Computed values

HSE06 on r2SCAN geometries gives an O atom (bonded to 2 In and 2 Zn; 3.79 Å from the defect) at an O vacancy holding one H (charge -1; as H on metal; the missing O was bonded to 1 In, 1 Ga and 1 Zn; nearest metals Ga at 1.8 Å, Zn at 2.1 Å, In at 2.6 Å, Zn at 3.0 Å and Ga at 3.2 Å) in amorphous indium gallium zinc oxide with an atomic ratio of In:Ga:Zn = 1:2:1 (remark: such values missed their lab check; a learned potential made the glass; it may ionize in a larger cell; metals trap two of the electrons, and in HSE06 such forms are almost never as stable as charge +1) a C_Q(¹⁷O) of 1.07 MHz.

r2SCAN+rVV10 gives hafnium(IV) sulfide (space group #164) (1T, tension along [21̄1̄0], other stresses relaxed) (remark: not checked against measurements; approximate; only a few wavevectors were tested) a true stress at the onset of the first instability (soft phonon mode) of 14.9 GPa and a tensile engineering strain at first instability of 14.5 %.